Calculated properties

Task: estimate the transition-state theory on rev-vdW-DF2//r²SCAN+rVV10 result for the reaction [C5H7O2]* + Mo(C6H6)2 → [C5H7O2]Mo(C6H6)* + C6H6 at a full inhibitor layer of acetylacetone (enol) (bound by Hacac → C5H7O2* + ½ H2; 3.4 per nm²) on clean (100) surface of TiN (in-plane cell area 1.78 nm², pressure of the gas 10 Pa) (remark: not checked against measurements; a higher saddle may lie on the way; a spectator ligand has slipped on or left its metal; a structure isn't fully relaxed; an unconfirmed saddle; its electronic state is in doubt; with estimated vibrations).
Answer: log10 of the net rate per site in s⁻¹, ignoring competing reactions (150 °C) -42.8, log10 of the net rate per site in s⁻¹, ignoring competing reactions (250 °C) -34.6 and log10 of the net rate per site in s⁻¹, ignoring competing reactions (350 °C) -29.0

Task: estimate the HSE06 ΔSCF on r²SCAN+rVV10 geometries result for a C atom (in C5H8InO3; bonded to O and 2 C; one of 2 alike) of the adsorbed product of the step O-In(acac)2* + H2O → O-In(OH)(acac)* + Hacac (earlier: In(acac)3 binds at O-H and loses acac as Hacac) on amorphous InGaZnO₄ bearing 6.9 OH groups per square nanometer (areal coverage of 0.86 per square nanometer) (remark: its lab check passed, but had no case like this; one small patch, and a learned potential made the glass; the surface is metastable, as it has a lower form; the product may have lower forms).
Answer: core-level C 1s binding energy (from the vacuum level of the adsorbate-free surface, calibrated to one measured line) 291.98 eV

Q: What does HSE06 ΔSCF on r²SCAN+rVV10 geometries give for a Mg atom (in H2MgN; bonded to N, and to 2 O of the surface) of the adsorbed product of the step O-Mg(C5H5)* + NH3 → O-Mg(NH2)* + CpH (earlier: MgCp2 binds at O-H and loses Cp as CpH) on (101) face of alpha-cristobalite SiO₂ carrying 4.9 hydroxyls per square nanometre as single silanols (areal coverage of 0.61 per square nanometer) (remark: its lab check passed, but had no case like this; its calibration, in a metal, may not carry over; the product may have lower forms)?
A: The core-level Mg 2p3/2 binding energy (from the vacuum level of the adsorbate-free surface, calibrated to one measured line) is 56.50 eV.

Task: estimate the r²SCAN + spin-orbit coupling + Boltzmann transport with a constant mean free path result for SrAu₂Si₂ [I4/mmm, tetragonal] (crystal structure from r2SCAN) (remark: not checked against measurements).
Answer: transverse orbital magnetoresistance Δρ/ρ (averaged over three axes, with field times mean free path at 100 T nm) 0.69 %, transverse orbital magnetoresistance Δρ/ρ (averaged over three axes, with field times mean free path at 1000 T nm) 25 %, longitudinal orbital magnetoresistance Δρ/ρ (averaged over three axes, with field times mean free path at 100 T nm) 0.21 % and longitudinal orbital magnetoresistance Δρ/ρ (averaged over three axes, with field times mean free path at 1000 T nm) 9.3 %

Q: What does LDA give for polar orthorhombic (Pca21) ZrO2 with N on 3.12% of the anion sites and compensating vacancies on 1.56% of the O sites ((111) film at 0% biaxial strain, Zr32O61N2 cell) (remark: not checked against measurements)?
A: The lattice constant a is 5.208 Å, the lattice constant b is 5.028 Å and the lattice constant c is 5.045 Å.

Task: estimate the r²SCAN + T-matrix and Boltzmann transport result for substitutional Ca on the Hf site (Ca_Hf) in monoclinic hafnium(IV) oxide (charge state -2, free-carrier scattering neglected, defect concentration 1 × 10²⁰ cm⁻³, directionally averaged) (remark: this method missed its lab check on dopants that give free carriers; the defect's scattering is probably a little low; the host's anharmonic force constants fit less well than usual).
Answer: lattice thermal conductivity at 200 K 17.6 W/(m K), lattice thermal conductivity at 400 K 8.69 W/(m K) and lattice thermal conductivity at 600 K 5.98 W/(m K)

Task: estimate the HSE result for B at an interstitial site (Bᵢ) in diamond cubic elemental silicon [Fd3̄m, cubic] (total spin moment of 1 μB in the 0 charge state and 0 μB in the -1 charge state) (remark: one charge is never the lowest (negative U); such energies were too low in their lab check).
Answer: vertical emission energy if radiative (electron capture at charge 0) 0.11 eV, vertical photoionization energy (electron release from charge -1) 0.60 eV, vertical emission energy if radiative (hole capture at charge -1) 0.54 eV and vertical photoionization energy (hole release from charge 0) 1.03 eV

Task: estimate the HSE06 on r²SCAN geometries result for an In atom (bonded to 5 O; 3.54 Å from the defect) at interstitial H (charge -1; as a hydroxyl; nearest metals Ga at 2.5 Å, Zn at 2.7 Å, In at 2.7 Å, Zn at 3.1 Å and In at 3.2 Å) in amorphous In-Ga-Zn oxide (In:Ga:Zn = 4:1:1) (remark: such values missed their lab check, which had only other elements; a learned potential made the glass; it may ionize in a larger cell; metals trap two of the electrons, and in HSE06 such forms are almost never as stable as charge +1).
Answer: quadrupole coupling C_Q of ¹¹⁵In -251 MHz

Q: What does rev-vdW-DF2//r²SCAN+rVV10 give for the reaction HfCp(NMe2)3 → C11H22HfN3* + H* (by C-H scission; HfCp(NMe2)3 = (cyclopentadienyl)tris(dimethylamido)hafnium) at a full inhibitor layer of aniline (bound by aniline → C6H6N* + ½ H2; 5.4 per nm²), less one molecule per cell, on clean copper (111) surface (1.48 nm² supercell) (remark: not checked against measurements; an unconfirmed saddle)?
A: The transition-state energy (relative to the separated reactants) is 1.97 eV, the activation barrier (from the adsorbed state) is 2.53 eV and the shift of the transition-state energy by the inhibitor (inhibited less uninhibited surface, each at its best site) is 2.31 eV.

Q: What does r²SCAN give for Al at an W site in a-W₂C (mean of the per-site values) (remark: a learned potential made the glass)?
A: The Bader charge of Al is 2.08 e, the Bader volume of Al is 5.4 Å³, the magnetic moment of Al is 0.0 μB and the distance from Al to its nearest atom is 2.14 Å.

Task: estimate the LAK on r²SCAN geometries result for indium-doped 3C-SiC (F-43m) with [In_C] = 7.6×10²⁰ cm⁻³ (1.56% of that sublattice) (periodic neutral impurities, r2SCAN lattice of the undoped host, spin-orbit coupling neglected) (remark: not checked against measurements; one dopant per cell can't show mixed charge states).
Answer: number of free carriers per dopant in the host's bands 0.00

Q: What does r²SCAN+rVV10 give for a single Cu adatom on Mo(110) under 3% of biaxial compression?
A: The distance to the nearest Mo atom (at the easiest hop's saddle) is 2.48 Å, the height above the clean surface's outermost atom (at the easiest hop's saddle) is 2.05 Å, the Bader charge (at the easiest hop's saddle) is -0.19 e and the magnitude of its Hirshfeld spin moment (at the easiest hop's saddle) is 0.00 μB.

Q: What does transition-state theory on rev-vdW-DF2//r²SCAN+rVV10 give for the reaction N-H* + Ru(dmpd)2 → N-Ru(dmpd)* + Hdmpd (Ru(dmpd)2 = bis(2,4-dimethylpentadienyl)ruthenium) on AlN(0001) fully covered by NH₂ and NH₃ in a 3:1 ratio, one per top Al site (in-plane cell area 1.00 nm², pressure of the gas 10 Pa) (remark: this method missed its lab check on sticking probabilities; a lower path may exist; the polar slab has an unscreened field)?
A: The Arrhenius activation energy of the reaction from the adsorbed state (250 °C) is 2.59 eV, the log10 of the rate constant of the reaction from the adsorbed state in s⁻¹ (250 °C) is -12.3, the log10 of the reverse rate constant in s⁻¹ (250 °C) is 6.8 and the log10 of the reaction probability per collision (250 °C) is -24.8.

Q: What does r²SCAN+rVV10//rev-vdW-DF2 give for SiH₄ on Ir(111) with 13.6 preadsorbed F atoms per nm² (surface cell area 1.03 nm²) (remark: the same calculation in rev-vdW-DF2 missed its lab check on clean surfaces; an adsorbed state may be short-lived; it may split as it lands)?
A: The adsorption energy (negative if bound) is -1.65 eV.

Task: estimate the HSE result for substitutional Pd on the Si site (Pd_Si) in zinc-blende SiGe (chemically ordered alloy, total spin moment of 1 μ_B in the +1 charge state and 0 μ_B in the 0 charge state) (remark: the same atoms are lower as another defect; the spin is unsure; such barriers missed their lab check, and real ones can be far lower).
Answer: Marcus capture barrier (electron capture at charge +1) 1.06 eV and Marcus capture barrier (hole capture at charge 0) 0.02 eV

Q: What does PBE0-D3(BJ)//ωB97X-D3(BJ) give for the gas-phase dissociative ionization e⁻ + HfCp2Cl → HfCp2⁺ + Cl + 2 e⁻ (remark: not checked against measurements)?
A: The thermochemical threshold energy at 0 K is 10.67 eV.